Formula	Space group	System	Functional	Result
W2Mo3	C2/m	(100) surface, 12.8 Å film	PBEsol	DOS within ~0.2 eV of EF 0.739 states/eV per atom
Au	Fm-3m	(110) surface, 10.1 Å film	r²SCAN+SOC	DOS within ~0.2 eV of EF 0.317 states/eV per atom
Fe2AlSi	Fm-3m	-	PBE	DOS within ~0.2 eV of EF 0.772 states/eV per atom; mean magnitude of the group velocity on the Fermi surface 3.219 10⁵ m/s
1T-tantalum disulphide	-	2D form, 1 layer	PBE	DOS within ~0.2 eV of EF 0.475 states/eV per atom
hcp Y	P63/mmc	(10-10) surface, 12.5 Å film	PBE	DOS within ~0.2 eV of EF 1.841 states/eV per atom
Sn4As3 (10-11)	R-3m	10.6 Å film	PBEsol	DOS within ~0.2 eV of EF 0.412 states/eV per atom
calcium ruthenium trioxide (CaRuO3)	Pnma	(100) facet, 11.1 Å film	r2SCAN	DOS within ~0.2 eV of EF 0.213 states/eV per atom; spin polarisation near the Fermi level -99.35 %; maximum spin magnetic moment on a single atom 1.089 μB
Ti3WC4 (11-20)	R-3m	6.1 Å film	PBEsol	DOS within ~0.2 eV of EF 0.407 states/eV per atom